Compound, Symmetry, Case, Theory, Remark, Result
(001) AlFe2Ge surface, "P4/mmm, No. 123", "top layer AlGe, then 2 Fe and, on the other side, top layer 2 Fe, then AlGe", r2SCAN, -, surface energy averaged over both terminations 1.89 J m-2; azimuthally averaged mean surface stress (tensile > 0) 1.7 N/m
Al2SiO5, "Pnnm, No. 58", "interstitial Al (Al_{i}), in the growth that favours it most", r2SCAN with HSE06 band edges, further charges may be stable, E_form (E_F at midgap) 3.18 eV
YOF, -, "Y migration by the vacancy mechanism, rhombohedral, charge -3", HSE06, not checked against measurements, migration barrier for a second-nearest-neighbor hop of 3.80 Å 3.23 eV
Al2Ga2As2O9, "Pbam, No. 55", Er replacing As (ErAs), r2SCAN with HSE06 band edges, -, "zero-phonon line (ZPL) for hole capture at q = -2 4.02 eV; relaxation energy E_rel (hole capture, initial charge -2) 1.56 eV; average vibrational quantum for hole capture by a center of charge -2 45 meV; Huang–Rhys factor (lower bound) for hole capture in the -2 charge state 34.8; classical activation energy for non-radiative capture of a hole by the defect with charge -2 0.97 eV; luminescence peak if a centre of charge -2 captures a hole radiatively 2.46 eV"
Hg(OH)F (mercury(II) hydroxide fluoride), "P2_12_12_1, No. 19", "(100)-oriented surface, top layer half a layer of Hg, then H, from the bulk band edges", r2SCAN, -, electron affinity (EA) 5.0 eV
Ti2CaO5, "Pbam, No. 55", "Ti vacancy (VTi), site 4e at 0 0 0.24, in the growth that favours it most", r2SCAN with HSE06 band edges, further charges may be stable, ΔE_f(q = +4) with the Fermi energy at the VBM 1.85 eV; ΔE_f(q = +3) with the Fermi energy at the VBM 2.13 eV; ΔE_f(q = +2) with the Fermi energy at the VBM 3.12 eV; ΔE_f(q = +1) with the Fermi energy at the VBM 4.77 eV; ΔE_f(q = 0) with the Fermi energy at the VBM 6.05 eV; ΔE_f(q = -1) with the Fermi energy at the VBM 7.84 eV
ZnCu2SiSe2S2, "C2, No. 5", "P replacing Si (PSi), in the growth that favours it most", r2SCAN with HSE06 band edges, -, E_form (E_F at midgap) 2.32 eV
(010) brookite titania surface, "Pbca, No. 61", "top layer O, then Ti", r2SCAN, -, outward relaxation of surface O atoms relative to the slab center -0.01 Å
AlGaCu2O4, "P-3m1, No. 164", Si replacing Ga (SiGa), HSE06, -, E(0/+1) - E_VBM 2.80 eV; E_CBM - E(0/+1) 0.09 eV
CuPt-ordered Ga2AsP, "R3m, No. 160", "Cr replacing Ga (CrGa), site 3a at 0 0 0", r2SCAN with HSE06 band edges, -, E(0/+1) - E_VBM 0.32 eV; E_CBM - E(0/+1) 1.53 eV; E(-1/0) - E_VBM 0.99 eV; E_CBM - E(-1/0) 0.87 eV; E(-2/-1) - E_VBM 1.69 eV; E_CBM - E(-2/-1) 0.17 eV
GdGa0.875Sc0.125O3, Pnma, random alloy, r2SCAN, -, volume 11 Å³/atom
Co2Mn0.5Zr0.5Sn, Fm-3m, random alloy, r2SCAN, -, mean absolute spin magnetic moment within Co atomic spheres 1.08 Bohr magnetons; mean absolute spin magnetic moment within Mn atomic spheres 3.56 Bohr magnetons; mean absolute spin magnetic moment within Zr atomic spheres 0.20 Bohr magnetons
In2Sr3P4, "Pnnm, No. 58", -, r2SCAN+rVV10, -, E_form -1.0 eV atom⁻¹
(102) Co2Si3 surface, "P-4c2, No. 116", "top layer Si, then Si and Si", r2SCAN, -, WF 4.8 eV
Nb2O3 (niobium sesquioxide), "R-3, No. 148", "(21-34)-oriented surface, top layer Nb2O3, then Nb2O3, from the bulk band edges", HSE06, -, electron affinity (EA) 2.7 eV
chalcopyrite-type zinc silicon phosphide, -, "Si vacancy (VSi), in the growth that favours it most", r2SCAN with HSE06 band edges, further charges may be stable, E_form (E_F at midgap) 2.55 eV